Simulation summary

Ca3Cu2O5 (No. 71), (010) surface, film thickness 5.7 Å by r²SCAN => electron affinity 3.64 eV
Ca6PdBi2 (P-62m), (10-10) surface, 21.7 Å film by HSE06 => density of states within about 0.2 eV of the Fermi level 0.454 states/eV per atom